| Formula | Space group | System | Method | Result |
|---|---|---|---|---|
| cubic BN | - | Ag$_\text{i}$ | r²SCAN | distance from the Ag atom to its nearest neighbour, N (charge +2) 1.84 Å |
| ordered Sc$_{0.125}$Al$_{0.875}$N | Cm | Ag$_\text{Al}$, alloy with ordered site occupancy, 2a crystallographic site with 4 adjacent nitrogen atoms, 1.91 Å away on average | r²SCAN | distance from the Ag atom to its nearest neighbour, N (charge +1) 2.13 Å; displacement of the Ag atom from the lattice site (charge +1) 0.28 Å; distance from the Ag atom to its nearest neighbour, N (charge 0) 2.14 Å; displacement of the Ag atom from the lattice site (charge 0) 0.13 Å; distance from the Ag atom to its nearest neighbour, N (charge -1) 2.14 Å; displacement of the Ag atom from the lattice site (charge -1) 0.10 Å |